DFT results

optB88-vdW//rev-vdW-DF2 predicts that the reaction Al(N(CH3)2)I2* → AlI2* + N(CH3)2* on Al-terminated θ-CuAl2(001) (remark: the same calculation in rev-vdW-DF2 missed its lab check) has an E_TS − E_IS, with the adsorbed reactant as initial state of 0.88 eV and an E_TS relative to the gas-phase reactant of -1.62 eV.
TASK on r²SCAN geometries gives In-site-doped In2O3 (Ia-3) with [La]/([La] + [In]) = 3.12% (9.5×10²⁰ cm⁻³) (periodic array of neutral dopants, site beside 6 O, at the undoped r2SCAN lattice, site symmetry 2, no spin-orbit coupling) (remark: not checked against measurements) a calculated undoped host band gap of 2.672 eV.
B2GP-PLYP-D3(BJ)//ωB97X-D3(BJ) predicts that the gas-phase dissociative ionization e⁻ + InMeBr → InMe⁺ + Br + 2 e⁻ (remark: not checked against measurements) has a thermochemical onset at 0 K of 9.57 eV.
rev-vdW-DF2 gives substitutional B on the Si site 3.1 Å below the Ni-terminated δ-Ni2Si(100) surface (axes b < a < c) a vertical offset of B above the highest atoms of the clean substrate of -2.98 Å, an off-centre displacement of the boron atom of 0.20 Å, a d_min(B–Ni) of 2.15 Å, a B Bader charge of -0.11 e and a largest shift in a host atom's position of 0.27 Å.
r2SCAN predicts that an ordered alloy formed by replacing 1 out of every 8 As atoms with S in GaAs (F-43m, no. 216) (neutral Ga8As7S cell of symmetry F-43m, in tension along [111], other stresses relaxed) has a true axial stress σ_t under 1% tensile strain of 1.00 GPa, a true axial stress σ_t under 2.5% tensile strain of 2.44 GPa, a true axial stress σ_t under 5% tensile strain of 4.85 GPa, a true axial stress σ_t under 7.5% tensile strain of 7.05 GPa, a true axial stress σ_t under 10% tensile strain of 8.79 GPa and a true axial stress σ_t under 11.2% tensile strain of 9.17 GPa.
PBEsol gives the band of the Ge-Cl stretch of Cl bonded to Ge (one mode per cell) at the reacting site before the step SiCl2(g) + Cl* → SiCl3* (at a surface Ge atom next to Si) on Cl-covered Si(001)-2×1 (2.4 nm² cell) (remark: not checked against measurements) a surface-normal component of the infrared intensity per cell of 7.7 km/mol.
optB88-vdW//rev-vdW-DF2 gives the surface reaction WCl5_ads → WCl4_ads + Cl_ads on single-crystal W(110) (remark: this method puts whole depositions too far uphill) an energy change of the surface reaction, each species adsorbed on its own of -0.84 eV.
r2SCAN gives missing O atom with S added, near the boundary of amorphous SiO2 on amorphous InGaZnO4 (model 2) (1.3 Å into the amorphous InGaZnO4 from interface 2) (remark: one site in one model; a lower structure may be missing; includes a wider rearrangement of the stack; an unsure charge correction; its depth differs with its charge; not checked against measurements) a passivation reaction energy (negative if exothermic) exchanging atoms with orthorhombic S8 (Fermi level at mid-gap of amorphous InGaZnO4) of -0.17 eV and an energy change on passivating with H2S and liberating H2 (negative if exothermic), E_F at mid-gap of amorphous InGaZnO4 of 0.12 eV.
B2GP-PLYP-D3(BJ)//ωB97X-D3(BJ) gives the gas-phase dissociative electron attachment e⁻ + C2HCl3 → CCl2CH⁻ (as loosely held pieces) + Cl (parent molecule: trichloroethylene) (remark: not checked against measurements) a thermochemical onset at 0 K of 0.92 eV.
rev-vdW-DF2 gives SiH3CH3 on the silicon-terminated IrSi(011) surface, Miller index referred to axes b < a < c (remark: this method missed its lab check) an adsorption energy ΔE_ads (exothermic negative) of -0.39 eV and a formation energy referenced to gas-phase CH4, SiH4 and H2 of -0.14 eV.
r2SCAN gives a Ga atom (neighbours O at 1.90, 1.92 and 1.92 Å; nearest metal Ga at 3.11 Å; 1.74 Å from the defect) with the most spin in its sphere at an O vacancy (charge +1; the missing O was bonded to 3 Ga; nearest metals Ga at 1.7 Å, Ga at 2.7 Å, Ga at 2.7 Å, Ga at 3.2 Å and Ga at 3.3 Å) in amorphous In-Ga oxide (In:Ga = 1:5) (remark: not checked against measurements; a learned potential made the glass; this method's Ga and In couplings were 30 to 70% too small in two measured radicals; the isotropic part lacks core polarization; this form is never the stable one in HSE06) an isotropic average Tr(A)/3 of the ⁶⁹Ga hyperfine tensor of 3987 MHz, a principal value of A(⁶⁹Ga) with the smallest magnitude of 3916 MHz, a principal ⁶⁹Ga HFCC (middle in magnitude) of 3919 MHz and a largest-magnitude ⁶⁹Ga A-tensor principal component of 4126 MHz.
r2SCAN gives the recoil ejection of Ga(OH) from the surface of rearranged form of amorphous InGaZnO4 with OH (kick along the outward normal to the group Ga(OH) as a whole, which has 3 Ga-O bonds to the surface and whose Ga lies 2.48 Å below the highest atom, 1.16 nm² cell at 0 K) (remark: a learned potential made the glass; on a coarse k-mesh that may miss the band edges) a calculated E_g (slab, before recoil) of 1.93 eV.
B3LYP-D4/C-PCM predicts that the third transition state in the aqueous cleavage of the Si-O bond of Si(OSiH3)3-OH (a cluster model of SiO2) by water (3 further explicit waters, in pure water, associative path; at this point: H transfer) has an internuclear distance of the scissile Si–O bond to the leaving group of 1.746 Å and a magnitude of the imaginary frequency ν‡ of 423 cm⁻¹.
HISS predicts that a lithium-on-gallium substitution in hexagonal GaN (net spin 3 μB at charge +1 and 2 μB at charge 0) (remark: the same atoms are lower as another defect; the spin is unsure; from an extrapolated curve; such values missed their lab check) has a Franck–Condon shift d_FC in charge state +1, from the geometry of charge state 0 of 0.74 eV and a Huang–Rhys factor in charge state +1, starting from the geometry of charge state 0 of 18.
B2GP-PLYP-D3(BJ)//ωB97X-D3(BJ) predicts that the gas-phase dissociative ionization e⁻ + WF5(OtBu) → WF4(OtBu) + F⁺ + 2 e⁻ (remark: not checked against measurements) has a thermochemical onset at 0 K of 22.50 eV.
r²SCAN with HSE06 band edges gives substitutional antimony in cubic diamond (C) (remark: a further charge may be stable; this method missed its lab check) a highest stable charge state of 1 e and a lowest stable net charge of 0.00 e.
B3LYP-D4/C-PCM with 12 explicit outer waters predicts that [CeF4(H2O)4]⁻ in aqueous solution (dodecahedral, doublet) has an average first-shell Ce–F distance of 2.352 Å, a mean Ce–O(H2O) bond length of 2.742 Å, a count of donated hydrogen bonds to outer-sphere water of 8 and a number of hydrogen bonds accepted from outer-sphere water molecules of 11.
r²SCAN+rVV10 gives the etch step (*O)3Si(OH) + FNO(g) → (*O)3SiF + OH(NO)(g) (FNO replacing OH) on α-cristobalite SiO2(101) with 4.9 Q3 silanols per nm² (1.63 nm² cell) a length of the newly formed Si-F bond in the product of 1.57 Å.
r2SCAN predicts that S at the Mo(110)/TiN(111) coincidence interface with Ti-terminated TiN (one solute atom per 0.98 nm², matched at 14:13 surface cells, rotated by 0.8°, TiN strained by 0.2% and -2.7%) (remark: not checked against measurements; an idealized interface, with no sites tried inside the TiN) has an E_seg^FS, solute from a bulk substitutional site in Mo to the TiN fracture surface (negative = binding) of -5.10 eV.
RPBE predicts that substitutional B on Si sites at the MoSi2(110)/TaN(0001) interface (tetragonal MoSi2, Ta-terminated WC-type TaN) (one solute atom per 0.71 nm², matched at 4:9 surface cells, rotated by 0.1°, TaN strained by 2.8% and 2.5%) (remark: not checked against measurements; an idealized interface, with no sites tried inside the TaN) has an energy of the solute at its most stable segregation site minus that on a substitutional site in bulk MoSi2 of -1.06 eV.
r²SCAN with HSE06 band edges predicts that a beryllium-on-zirconium substitution in tetragonal ZrO2 has a no-phonon line energy for electron trapping by the defect in charge state +4 of 4.67 eV, a lattice relaxation energy for electron capture by the +4 charge state of 1.10 eV, a mean energy of the phonons coupled to electron capture by a center of charge +4 of 84 meV, a lower bound on the electron–phonon coupling strength (Huang–Rhys S) for electron capture at defect charge +4 of 13.1, a classical barrier for electron capture by multiphonon emission at a center of charge +4 of 2.89 eV and an emission linewidth at 300 K for electron capture by the +4 charge state of 0.75 eV.
CCSD(T)//ωB97X-D3(BJ) gives gaseous Si(nPr)Cl3 (name: trichloro(propyl)silane) an EA_ad of 0.23 eV.
r²SCAN+rVV10 on rescaled rev-vdW-DF2 geometries gives Ti in place of one Mo atom in the top plane of the stepped Mo(321) surface (remark: the same calculation in rev-vdW-DF2 missed its lab check on pure metals) a substitution energy of Ti for Mo relative to bulk Ti and bulk Mo of -0.91 eV and a segregation energy ΔE_seg referenced to a like site 4.0 Å beneath the surface (negative values favour this site) of -0.05 eV.
B2GP-PLYP-D3(BJ)//ωB97X-D3(BJ) gives gaseous MoCpH2 (name: (cyclopentadienyl)dihydridomolybdenum) (remark: not checked against measurements) a VIE of 7.73 eV, an adiabatic ionization potential with rearrangement of the cation of 6.56 eV, a vertical first electron affinity of 0.75 eV, an EA_ad of 1.04 eV and a vertical electron detachment energy of the anion of 1.22 eV.